DFT-r2SCAN gives a neutral magnesium antisite on the mercury site (next to 3 S and 1 Se) in ordered Mg₀.₂₅Hg₀.₇₅S₀.₇₅Se₀.₂₅ [R3m, No. 160] (32-atom cell) a mean outward shift of the defect site's first shell of neighbours of -0.083 Å and a largest shift of a host atom of 0.088 Å. r2SCAN+SOC predicts that Rh5InAl4 [P4/mmm] has a density of states within about 0.4 eV of the Fermi level of 0.246 states/eV per atom. DFT-PBEsol predicts that the (101̄0) facet of Pb₂CdTe₃ [P3̄m1, No. 164] (11.6 Å film) has an electron affinity of 4.20 eV. DFT-HSE06 predicts that the (0001) facet of Co₂Sn₃ [P6₃/mmc, No. 194] (18.9 Å film) has a theoretical band gap of 0.00 eV. HISS gives the (100) surface of Sr2CuO2ClI [I4mm] (9.9 Å film) (remark: doubtful: it includes the strain energy of another functional's geometry) a surface energy of 0.82 J/m2. DFT-r2SCAN predicts that ZrTi₅C₆ [P3̄m1, No. 164] has a lattice constant a of 3.112 Å and a lattice constant c of 15.21 Å. MS-B86bl gives antimony on the molybdenum site in D019 MoCo₃ (1 in 6) (remark: doubtful: it includes the strain energy of another functional's geometry) a substitution energy of 0.47 eV. HISS gives the (100) facet of melilite-type Ba₂CuGe₂O₇ (12.7 Å film) an electron affinity of 2.40 eV. PET-OMat-S (machine-learned potential) gives the (112̄0) facet of Be₆NiZn [R3̄m, No. 166] (5.5 Å film) a surface energy of 1.54 J/m2. DFT (LDA) predicts that bismuth on the yttrium site (site 2 of 2) in Y₃SnTe₂ [C2/m, No. 12] (1 in 15) (remark: doubtful: it includes the strain energy of another functional's geometry) has a substitution energy of 2.76 eV. vdW-DF3-opt2 predicts that indium on the aluminum site in MgAl₂O₄ [Cmcm, No. 63] (1 in 12) has a theoretical widest gap near the Fermi level of 4.660 eV and a theoretical gap between filled and empty levels of 4.660 eV. MACE-MPA-0+D3(BJ) (machine-learned potential) predicts that a neutral I vacancy (site 1 of 2) in Sr4GeTeI2 [P2/m] (32-atom cell, from the pure elements) has a formation energy of 3.89 eV. DFT-PBEsol gives the (100) surface of PrRu2P2 [I4/mmm] (8.1 Å film) a surface energy of 1.91 J/m2. DFT-PBEsol predicts that ZnCr2Se4 [Fd-3m] has a density of 5.709 g/cm³, a mean distance to the nearest neighbour of 2.456 Å, a lattice constant a of 10.41 Å and a mean distance from Zn to its 4 nearest neighbours of 2.437 Å. When ZnCr2Se4 (Fd-3m) is measured, the density is 5.49 g/cm³ (spinel, pycnometric) and a = 10.471 Å (spinel, 4.4 K, neutron powder diffraction). DFT-r2SCAN gives YZr2Ni9 [R-3m] a bulk modulus of 177 GPa. vdW-DF-cx predicts that hafnium on the tantalum site (site 1 of 2) in ordered Ta₂W₂.₅Mo₀.₅ [P4/mmm, No. 123] (1 in 16) (remark: doubtful: it includes the strain energy of another functional's geometry) has a substitution energy of 0.64 eV.